Calculated properties

LaAgTiO₄ [P4/nmm, #129]
functional: r2SCAN
ε_elec from r2SCAN: 5.27

SmBiS₃ [Pnma, #62]
functional: r2SCAN
ε_elec from r2SCAN: 8.93

InSbTe3 [R3m]
functional: r2SCAN
ε_elec from r2SCAN: 23.85

LiMgAlSe3 [Cm]
functional: r2SCAN
ε_elec from r2SCAN: 4.46